Computed values

formula & space group & system & functional & remark & substitution energy [eV] \\
\hline
α-PbO2-type GeO2 & Pbcn & Cu-for-Ge substitution, 1 in 8 & DFT-HSE06 & - & 6.45 \\
fcc Fe & - & substitutional Au atom, 1 in 27 & r2SCAN+rVV10 & - & 0.24 \\
chalcopyrite CuInSe2 & - & W-for-In substitution, 1 in 10 & DFT-PBEsol & - & 3.20 \\
orthorhombic In2Ga3As4Sb & F222 & Zn-for-In substitution, 1 in 6 & BEEF-vdW & - & -0.08 \\
triclinic Pd2BiO4 & P-1 & Pt-for-Pd substitution (site 3 of 4), 1 in 8 & DFT-r2SCAN & - & 0.15 \\
tetragonal VSiSb & P4/nmm & Mo-for-vanadium substitution, 1 in 8 & DFT-HSE06 & - & 0.37 \\
trigonal Zn3S2Se & P3m1 & As-for-Se substitution, 1 in 4 & DFT (LDA) & doubtful: it includes the strain energy of another functional's geometry & 1.96 \\
Sc2Hf2Ir3 & R-3m & Ag substituting for Ir (11-fold site), 1 in 21 & PET-OMAD-S (machine-learned potential) & - & 2.27 \\
monoclinic In3AlAs2Sb2 & Cm & Si-for-Sb substitution (site 1 of 4), 1 in 8 & DFT-HSE06 & doubtful: it includes the strain energy of another functional's geometry & 1.45 \\
Sr2CaTaO6 & P21/c & Ba substituting for Ca, 1 in 4 & vdW-DF-cx & doubtful: it includes the strain energy of another functional's geometry & 1.52 \\
HfNb3WC5 & R3m & Zr substituting for Hf, 1 in 4 & r2SCAN+D3(BJ)-ATM+SOC & doubtful: it includes the strain energy of another functional's geometry & 0.10 \\
orthorhombic In8PAs3Sb4 & Pmm2 & Si-for-In substitution (site 8 of 8), 1 in 16 & DFT-r2SCAN & doubtful & 1.40 \\
monoclinic In3SnBi & C2/m & Ga-for-In substitution (next to 3 Bi, 6 In and 3 Sn), 1 in 18 & DFT-HSE06 & doubtful: it includes the strain energy of another functional's geometry & 0.30 \\
tetragonal K2MgCl2I2 & I4/mmm & S-for-Cl substitution, 1 in 10 & SCAN+rVV10 & doubtful: it includes the strain energy of another functional's geometry & 2.72 \\
triclinic AgSbS2 & P-1 & Cd-for-Ag substitution (2-fold site), 1 in 8 & BLYP & doubtful: it includes the strain energy of another functional's geometry & 0.48 \\
hexagonal Mg2Ni3In3 & P6_3/mcm & Ge-for-In substitution, 1 in 12 & r2SCAN+SOC & - & -0.08 \\
rhombohedral InGaZnO4 & R3m & Fe-for-Zn substitution, 1 in 4 & r2SCAN+rVV10 & doubtful: the run may have ended in a false, metastable or unconverged electronic or spin state & 1.03 \\
tetragonal Sc2Ir5P2 & P4/mmm & Pt-for-Ir substitution (14-fold site), 1 in 20 & r2SCAN+SOC & doubtful: it includes the strain energy of another functional's geometry & -0.64 \\
monoclinic Ta2Nb5 & C2/m & Sn-for-Nb substitution (next to 9 Nb and 5 Ta), 1 in 20 & PET-MAD-S 1.6 (machine-learned potential) & - & -0.56 \\
LiCl2 & P-1 & Mg substituting for Li, 1 in 8 & DFT (LDA) & doubtful: it includes the strain energy of another functional's geometry & -0.40 \\
trigonal PdTe2 & P-3m1 & N-for-Te substitution, 1 in 18 & DFT (LDA) & doubtful: it includes the strain energy of another functional's geometry & 3.34 \\
Pt3Al & Pm-3m & Mo substituting for Al, 1 in 8 & DFT-r2SCAN & doubtful & 1.56 \\
tetragonal Ru2RhAl3 & P4/mmm & Ag-for-Rh substitution, 1 in 4 & rMS-RPBEl & doubtful: it includes the strain energy of another functional's geometry & 1.64 \\
orthorhombic SrCaZnPAs & Cmc2_1 & In-for-Zn substitution, 1 in 6 & r2SCAN+rVV10 & doubtful: it includes the strain energy of another functional's geometry & 1.28 \\